Simulation summary

When CrWO4 (Cmmm) (temperature: 300) is calculated with r²SCAN+U, the four-phonon scattering fraction for heat-carrying modes at 300 K from the Boltzmann transport equation with r2SCAN+U is 2.8 %, the phonon mean free path at 50% cumulative lattice thermal conductivity at 300 K (BTE, r2SCAN+U) is 71.4 nm and the enhancement of lattice thermal conductivity by isotopic purification at 300 K (r2SCAN+U) is 1.4 %.